{"formula": "Th3P4-type Th3Sb4", "case": "hole transport", "xc": "HSE06 with spin–orbit coupling", "thermopower at room temperature for a doping level of 1e+18 cm⁻³ [μV K⁻¹]": 61, "thermopower at room temperature for a doping level of 1e+19 cm⁻³ [μV K⁻¹]": 216, "thermopower at room temperature for a doping level of 1e+20 cm⁻³ [μV K⁻¹]": 133, "thermopower at room temperature for a doping level of 1e+21 cm⁻³ [μV K⁻¹]": 42}
{"formula": "Zr3WN6", "sg": "Cmc21", "case": "holes", "xc": "HSE06 with spin–orbit coupling", "thermopower at room temperature for a doping level of 1e+18 cm⁻³ [μV K⁻¹]": 656, "thermopower at room temperature for a doping level of 1e+19 cm⁻³ [μV K⁻¹]": 458, "thermopower at room temperature for a doping level of 1e+20 cm⁻³ [μV K⁻¹]": 262, "thermopower at room temperature for a doping level of 1e+21 cm⁻³ [μV K⁻¹]": 85}
{"formula": "Ca2BN2H", "sg": "Pnma, No. 62", "case": "hole transport", "xc": "r2SCAN with spin–orbit coupling", "thermopower at room temperature for a doping level of 1e+18 cm⁻³ [μV K⁻¹]": 535, "thermopower at room temperature for a doping level of 1e+19 cm⁻³ [μV K⁻¹]": 340, "thermopower at room temperature for a doping level of 1e+20 cm⁻³ [μV K⁻¹]": 170, "thermopower at room temperature for a doping level of 1e+21 cm⁻³ [μV K⁻¹]": 89}
{"formula": "Sr2CaSe3 (strontium calcium selenide)", "sg": "P-3m1, No. 164", "case": "electrons in the conduction band", "xc": "HSE06 with spin–orbit coupling", "thermopower at room temperature for a doping level of 1e+18 cm⁻³ [μV K⁻¹]": -487, "thermopower at room temperature for a doping level of 1e+19 cm⁻³ [μV K⁻¹]": -292, "thermopower at room temperature for a doping level of 1e+20 cm⁻³ [μV K⁻¹]": -118, "thermopower at room temperature for a doping level of 1e+21 cm⁻³ [μV K⁻¹]": -30}
{"formula": "ScVO4 (scandium vanadium oxide)", "sg": "Cmcm, No. 63", "case": "electrons in the conduction band", "xc": "HSE06 with spin–orbit coupling", "thermopower at room temperature for a doping level of 1e+18 cm⁻³ [μV K⁻¹]": -518, "thermopower at room temperature for a doping level of 1e+19 cm⁻³ [μV K⁻¹]": -322, "thermopower at room temperature for a doping level of 1e+20 cm⁻³ [μV K⁻¹]": -143, "thermopower at room temperature for a doping level of 1e+21 cm⁻³ [μV K⁻¹]": -54}
{"formula": "CaZnAsF", "sg": "P4/nmm", "case": "electrons", "xc": "HSE06 with spin–orbit coupling", "thermopower at room temperature for a doping level of 1e+18 cm⁻³ [μV K⁻¹]": -382, "thermopower at room temperature for a doping level of 1e+19 cm⁻³ [μV K⁻¹]": -202, "thermopower at room temperature for a doping level of 1e+20 cm⁻³ [μV K⁻¹]": -108, "thermopower at room temperature for a doping level of 1e+21 cm⁻³ [μV K⁻¹]": -29}
{"formula": "Sr3TeSe2", "sg": "Immm, No. 71", "case": "hole transport", "xc": "HSE06 with spin–orbit coupling", "thermopower at room temperature for a doping level of 1e+18 cm⁻³ [μV K⁻¹]": 412, "thermopower at room temperature for a doping level of 1e+19 cm⁻³ [μV K⁻¹]": 225, "thermopower at room temperature for a doping level of 1e+20 cm⁻³ [μV K⁻¹]": 95, "thermopower at room temperature for a doping level of 1e+21 cm⁻³ [μV K⁻¹]": 34}
{"formula": "AgLaOTe", "sg": "P4/nmm, No. 129", "case": "electrons in the conduction band", "xc": "r2SCAN with spin–orbit coupling", "thermopower at room temperature for a doping level of 1e+18 cm⁻³ [μV K⁻¹]": -664, "thermopower at room temperature for a doping level of 1e+19 cm⁻³ [μV K⁻¹]": -466, "thermopower at room temperature for a doping level of 1e+20 cm⁻³ [μV K⁻¹]": -269, "thermopower at room temperature for a doping level of 1e+21 cm⁻³ [μV K⁻¹]": -99}
{"formula": "Li7VN4", "sg": "P42/nmc", "case": "holes", "xc": "r2SCAN with spin–orbit coupling", "thermopower at room temperature for a doping level of 1e+18 cm⁻³ [μV K⁻¹]": 532, "thermopower at room temperature for a doping level of 1e+19 cm⁻³ [μV K⁻¹]": 336, "thermopower at room temperature for a doping level of 1e+20 cm⁻³ [μV K⁻¹]": 154, "thermopower at room temperature for a doping level of 1e+21 cm⁻³ [μV K⁻¹]": 43}
{"formula": "ZnN2H6Se4", "sg": "P21, No. 4", "case": "hole transport", "xc": "r2SCAN with spin–orbit coupling", "remark": "The undoped crystal's own electrons and holes change the coefficient by 10 μV/K or more up to 10¹⁸ per cm³ at 900 K, and the second set's often at heavier doping and lower temperature too. Those values hang on the gap, and on giving electrons and holes the same relaxation time. r2SCAN usually makes a gap too narrow. HSE06 gives these bands a gap of 1.80 eV", "thermopower at room temperature for a doping level of 1e+18 cm⁻³ [μV K⁻¹]": 613, "thermopower at room temperature for a doping level of 1e+19 cm⁻³ [μV K⁻¹]": 416, "thermopower at room temperature for a doping level of 1e+20 cm⁻³ [μV K⁻¹]": 231, "thermopower at room temperature for a doping level of 1e+21 cm⁻³ [μV K⁻¹]": 88}
{"formula": "C6H4N10S2Zn", "sg": "C2/c", "case": "holes", "xc": "HSE06 with spin–orbit coupling", "remark": "The holes are so heavy that they may hop rather than move in bands, which the calculation assumes", "thermopower at room temperature for a doping level of 1e+18 cm⁻³ [μV K⁻¹]": 737, "thermopower at room temperature for a doping level of 1e+19 cm⁻³ [μV K⁻¹]": 539, "thermopower at room temperature for a doping level of 1e+20 cm⁻³ [μV K⁻¹]": 341, "thermopower at room temperature for a doping level of 1e+21 cm⁻³ [μV K⁻¹]": 151}
{"formula": "SrAg2SnS4 (strontium silver tin sulfide)", "sg": "I222, No. 23", "case": "hole transport", "xc": "HSE06 with spin–orbit coupling", "thermopower at room temperature for a doping level of 1e+18 cm⁻³ [μV K⁻¹]": 395, "thermopower at room temperature for a doping level of 1e+19 cm⁻³ [μV K⁻¹]": 205, "thermopower at room temperature for a doping level of 1e+20 cm⁻³ [μV K⁻¹]": 65}
{"formula": "Sr2PtTiO6 (strontium platinum titanium oxide)", "sg": "I4/m, No. 87", "case": "hole transport", "xc": "r2SCAN with spin–orbit coupling", "remark": "The undoped crystal's own electrons and holes change the coefficient by 10 μV/K or more up to 10¹⁸ per cm³ at 900 K, and the second set's often at heavier doping and lower temperature too. Those values hang on the gap, and on giving electrons and holes the same relaxation time. r2SCAN usually makes a gap too narrow. HSE06 gives these bands a gap of 2.48 eV", "thermopower at room temperature for a doping level of 1e+18 cm⁻³ [μV K⁻¹]": 699, "thermopower at room temperature for a doping level of 1e+19 cm⁻³ [μV K⁻¹]": 501, "thermopower at room temperature for a doping level of 1e+20 cm⁻³ [μV K⁻¹]": 310, "thermopower at room temperature for a doping level of 1e+21 cm⁻³ [μV K⁻¹]": 141}
{"formula": "In2AsP", "sg": "I-42d", "case": "electrons", "xc": "r2SCAN with spin–orbit coupling", "remark": "The undoped crystal's own electrons and holes change the coefficient by 10 μV/K or more up to 10¹⁸ per cm³ at 900 K, and the second set's often at heavier doping and lower temperature too. Those values hang on the gap, and on giving electrons and holes the same relaxation time. r2SCAN usually makes a gap too narrow. HSE06 gives these bands a gap of 0.88 eV", "thermopower at room temperature for a doping level of 1e+18 cm⁻³ [μV K⁻¹]": -128, "thermopower at room temperature for a doping level of 1e+19 cm⁻³ [μV K⁻¹]": -41}
{"formula": "CoTaTe2 (cobalt tantalum telluride)", "sg": "P3m1, No. 156", "case": "hole transport", "xc": "HSE06 with spin–orbit coupling", "thermopower at room temperature for a doping level of 1e+18 cm⁻³ [μV K⁻¹]": 514, "thermopower at room temperature for a doping level of 1e+19 cm⁻³ [μV K⁻¹]": 319, "thermopower at room temperature for a doping level of 1e+20 cm⁻³ [μV K⁻¹]": 150, "thermopower at room temperature for a doping level of 1e+21 cm⁻³ [μV K⁻¹]": 30}
{"formula": "HgTe (mercury telluride)", "sg": "P3221, No. 154", "case": "hole transport", "xc": "HSE06 with spin–orbit coupling", "thermopower at room temperature for a doping level of 1e+18 cm⁻³ [μV K⁻¹]": 546, "thermopower at room temperature for a doping level of 1e+19 cm⁻³ [μV K⁻¹]": 348, "thermopower at room temperature for a doping level of 1e+20 cm⁻³ [μV K⁻¹]": 157, "thermopower at room temperature for a doping level of 1e+21 cm⁻³ [μV K⁻¹]": 42}
{"formula": "SrTeS2", "sg": "C2/c", "case": "electrons", "xc": "HSE06 with spin–orbit coupling", "thermopower at room temperature for a doping level of 1e+18 cm⁻³ [μV K⁻¹]": -442, "thermopower at room temperature for a doping level of 1e+19 cm⁻³ [μV K⁻¹]": -247, "thermopower at room temperature for a doping level of 1e+20 cm⁻³ [μV K⁻¹]": -94, "thermopower at room temperature for a doping level of 1e+21 cm⁻³ [μV K⁻¹]": -47}
{"formula": "HgBeTe2 (mercury beryllium telluride)", "sg": "Cm, No. 8", "case": "hole transport", "xc": "HSE06 with spin–orbit coupling", "thermopower at room temperature for a doping level of 1e+18 cm⁻³ [μV K⁻¹]": 348, "thermopower at room temperature for a doping level of 1e+19 cm⁻³ [μV K⁻¹]": 170, "thermopower at room temperature for a doping level of 1e+20 cm⁻³ [μV K⁻¹]": 66, "thermopower at room temperature for a doping level of 1e+21 cm⁻³ [μV K⁻¹]": 29}
{"formula": "cubic TiCaO3", "sg": "Pm-3m, No. 221", "case": "hole transport", "xc": "r2SCAN with spin–orbit coupling", "thermopower at room temperature for a doping level of 1e+18 cm⁻³ [μV K⁻¹]": 709, "thermopower at room temperature for a doping level of 1e+19 cm⁻³ [μV K⁻¹]": 511, "thermopower at room temperature for a doping level of 1e+20 cm⁻³ [μV K⁻¹]": 316, "thermopower at room temperature for a doping level of 1e+21 cm⁻³ [μV K⁻¹]": 142}
{"formula": "SrAu2SnS4 (strontium gold tin sulfide)", "sg": "I222, No. 23", "case": "electrons in the conduction band", "xc": "r2SCAN with spin–orbit coupling", "thermopower at room temperature for a doping level of 1e+18 cm⁻³ [μV K⁻¹]": -386, "thermopower at room temperature for a doping level of 1e+19 cm⁻³ [μV K⁻¹]": -196, "thermopower at room temperature for a doping level of 1e+20 cm⁻³ [μV K⁻¹]": -59, "thermopower at room temperature for a doping level of 1e+21 cm⁻³ [μV K⁻¹]": -35}
{"formula": "CaAs2O6", "sg": "P-31m", "case": "holes", "xc": "r2SCAN with spin–orbit coupling", "remark": "The holes are so heavy that they may hop rather than move in bands, which the calculation assumes", "thermopower at room temperature for a doping level of 1e+18 cm⁻³ [μV K⁻¹]": 820, "thermopower at room temperature for a doping level of 1e+19 cm⁻³ [μV K⁻¹]": 621, "thermopower at room temperature for a doping level of 1e+20 cm⁻³ [μV K⁻¹]": 423, "thermopower at room temperature for a doping level of 1e+21 cm⁻³ [μV K⁻¹]": 226}
{"formula": "ZnBeTe2 (zinc beryllium telluride)", "sg": "Pmn21, No. 31", "case": "electrons in the conduction band", "xc": "r2SCAN with spin–orbit coupling", "thermopower at room temperature for a doping level of 1e+18 cm⁻³ [μV K⁻¹]": -448, "thermopower at room temperature for a doping level of 1e+19 cm⁻³ [μV K⁻¹]": -254, "thermopower at room temperature for a doping level of 1e+20 cm⁻³ [μV K⁻¹]": -112, "thermopower at room temperature for a doping level of 1e+21 cm⁻³ [μV K⁻¹]": -54}
{"formula": "GaAl2Sb3 (gallium aluminum antimonide)", "sg": "Cc, No. 9", "case": "hole transport", "xc": "HSE06 with spin–orbit coupling", "thermopower at room temperature for a doping level of 1e+18 cm⁻³ [μV K⁻¹]": 418, "thermopower at room temperature for a doping level of 1e+19 cm⁻³ [μV K⁻¹]": 228, "thermopower at room temperature for a doping level of 1e+20 cm⁻³ [μV K⁻¹]": 76, "thermopower at room temperature for a doping level of 1e+21 cm⁻³ [μV K⁻¹]": 27}
{"formula": "Li4SrN2 (lithium strontium nitride)", "sg": "I41/amd, No. 141", "case": "electrons in the conduction band", "xc": "r2SCAN with spin–orbit coupling", "thermopower at room temperature for a doping level of 1e+18 cm⁻³ [μV K⁻¹]": -341, "thermopower at room temperature for a doping level of 1e+19 cm⁻³ [μV K⁻¹]": -158, "thermopower at room temperature for a doping level of 1e+20 cm⁻³ [μV K⁻¹]": -45}